Calculated properties

r2SCAN on HSE06 geometries predicts that the O_i–Sn_Si complex in low quartz (SiO2) (charge +1, spin 1/2, about C1 symmetry, nucleus: Sn with 5 O at 1.88 to 2.24 Å, part of the defect, 2.2 Å from the atom with the most spin) (remark: the isotropic part lacks core polarization) has an isotropic ¹¹⁹Sn hyperfine coupling constant A_iso of 77.7 MHz and an A_dip(¹¹⁹Sn) (A∥ = A_iso + 2A_dip) of 3.18 MHz.